DFT results

compound; symmetry; case; theory; remark; E_vac − E_CBM [eV]
YPSe₄; -; 2D sheet; HSE06; -; 4.25
CaO2; -; (001) film, about 14 Å thick, with Mg for the outermost Ca; HLE16; -; 4.30
(112̄0)-oriented rhombohedral MgCa₄Te₅ surface; R3̄m, #166; slab thickness = 6.6 Å; LDA; -; 3.45
(100)-oriented orthorhombic Ga₂BAs₂Sb surface; Imm2, #44; slab thickness = 3.9 Å; HSEsol+SOC; -; 3.61
(112̄0)-oriented trigonal WHfSi₂C₄ surface; P3m1, #156; slab thickness = 8.0 Å; PBEsol; -; 3.97
(010)-oriented monoclinic Sc₃NO₃ surface; P2₁/m, #11; slab thickness = 7.8 Å; r2SCAN; -; 2.79
LiLuTe2; P-3m1; (11-20) surface, 8.4 Å film; TASK; -; 2.84
monoclinic ordered Hf₀.₇₅Ti₀.₂₅S₁.₂₅Se₀.₇₅; Cm, #8; 2D sheet, 2L; HSEsol; doubtful; 5.35
SnHgS2; P-1; (100) surface, 7.5 Å film; LDA; doubtful: this method may have relaxed the cell to another structure than the given one; 4.67
MgZn2Se2Te; Cm; (010) surface, 8.3 Å film; r2SCAN; -; 3.30
Sn₂MnO₂Cl₂; -; substitutional tellurium on the chlorine site (TeCl) in a sheet, 1 of 10 replaced; r2SCAN; not the ground state; 4.95
(112̄0)-oriented rhombohedral BiMgO₃ surface; R3̄, #148; slab thickness = 5.6 Å; HISS+SOC; -; 4.48
(100)-oriented tetragonal Zn₃Se₂Te surface; I4̄m2, #119; slab thickness = 8.2 Å; r2SCAN; -; 3.52
(112̄0)-oriented trigonal RhNbBaO₆ surface; P312, #149; slab thickness = 7.9 Å; r2SCAN; -; 5.61
monoclinic Sn₂CdO₂Br₂; C2/m, #12; 2D sheet, 3L; LDA; -; 4.14
(110)-oriented orthorhombic Sb₂OS₂ surface; Cmc2₁, #36; slab thickness = 14.8 Å; HSEsol; -; 3.90
WMo2S4Te2; Cm; sheet, 2 layers; rev-vdW-DF2; -; 3.92
(010)-oriented monoclinic WZnO₄ surface; P2₁/c, #14; slab thickness = 11.7 Å; r2SCAN+SOC; -; 5.01
(100)-oriented orthorhombic PdRb₂Se₂ surface; Immm, #71; slab thickness = 7.6 Å; revTPSS; -; 2.31
Ga₂HgSe₂; -; slab cut parallel to the (010) plane, approximately 9 Å in thickness, {11-20}-oriented in the parent hexagonal frame, sulfur in place of the outermost selenium; PBEsol; -; 4.19
(100)-oriented orthorhombic SrSeO₄ surface; Cmcm, #63; slab thickness = 11.2 Å; HSEsol; -; 2.77
Mg2Al2Se3Te2; P-3m1; sheet, 1 layer; HISS; -; 2.75
(101̄0)-oriented trigonal Pb₂MgS₂Se surface; P3̄m1, #164; slab thickness = 14.0 Å; HISS; -; 3.87
(100)-oriented triclinic TlSbS₂ surface; -; slab thickness = 8.6 Å; r2SCAN+SOC; -; 3.74
(010)-oriented monoclinic AlGa₂B₂P₅ surface; Cm, #8; slab thickness = 3.5 Å; HSE06; -; 3.71
(112̄0)-oriented trigonal AlSiCN surface; P3m1, #156; slab thickness = 9.3 Å; PBEsol; -; 3.21
Ca4N2ClI; R-3m; (11-20) surface, 3.7 Å film; PBEsol; -; 1.80
triclinic NbSe₂Cl₂; P1̄, #2; 2D sheet, 2L; BEEF-vdW; -; 4.32
(101̄1)-oriented ilmenite-type MgGeO₃ surface; -; slab thickness = 12.3 Å; TASK; -; 1.60
RhAgRb₂Cl₆; -; slab cut parallel to the (101̄0) plane, ~12 Å thick, indexed on the ordered crystal's axes; HSE06; -; 2.95
(112̄0)-oriented trigonal ordered Sr₀.₅Ca₀.₅CuP surface; P3̄m1, #164; slab thickness = 4.0 Å; HISS; doubtful: this k-mesh is coarse for a metal; 2.27
(100)-oriented monoclinic ordered Rb₀.₅K₀.₅SbS₂ surface; C2, #5; slab thickness = 15.2 Å; AM05; -; 2.45